Calculated properties

- an O vacancy with added H near the interface of amorphous HfO2 on amorphous SiO2 (model 2), 0.3 Å into the amorphous HfO2 from interface 1: r²SCAN (remark: one site in one model; this method missed its lab check) Si-H bond length (charge state +1) 1.493 Å, harmonic Si-H stretch wavenumber (charge state +1) 2145 cm-1, anharmonic Si-H stretch wavenumber (charge state +1) 2079 cm-1, harmonic Si-D stretch wavenumber (charge state +1) 1544 cm-1, anharmonic Si-D stretch wavenumber (charge state +1) 1509 cm-1
- a Si dangling bond (backed by three O) with added H near the interface of SiO2 on Si0.5Ge0.5(001) strained to Si, 3.2 Å into the amorphous SiO2 from interface 2: r²SCAN (remark: one site in one model; this method missed its lab check) Si-H bond length (charge state 0) 1.466 Å, harmonic Si-H stretch wavenumber (charge state 0) 2301 cm-1, anharmonic Si-H stretch wavenumber (charge state 0) 2235 cm-1, harmonic Si-D stretch wavenumber (charge state 0) 1656 cm-1, anharmonic Si-D stretch wavenumber (charge state 0) 1621 cm-1